- amorphous InGaO_x (In/Ga = 1/1), Ga atom (bonded to 4 O; 2.80 Å from the defect) at interstitial H (charge +1; as a hydroxyl; nearest metals In at 2.7 Å, Ga at 2.7 Å, In at 2.7 Å, Ga at 2.8 Å and In at 2.9 Å): DFT (r2SCAN) (remark: not checked against measurements; a learned potential made the glass; includes a lasting rearrangement of the glass; without the cell's charged background, about 0.2 eV higher per unit of positive charge; with the core hole its sign may differ) initial-state Ga 1s binding-energy shift (relative to its element's mean in the defect-free film) 0.35 eV, initial-state Ga 1s binding-energy shift (relative to the same atom without the defect) 0.15 eV